Calculated properties

Compound; System; Method; Remark; Maximum recoil energy of any Si target atom [eV]; Maximum recoil energy of any O target atom [eV]; Maximum recoil energy of any H target atom [eV]
α-quartz SiO2(0001) with a geminal silanol density of 9.7 nm⁻²; one impact of a neutral 25 eV Ar atom, incident along the normal, aimed at a point 0.1 Å from the highest Si atom, on a line that passes 1.36 Å from O at the top and 1.42 Å from O 0.2 Å below the top, slab at 0 K; r²SCAN molecular dynamics; "the total energy wasn't well conserved; one trajectory, not a mean"; 3.53; 4.49; 0.50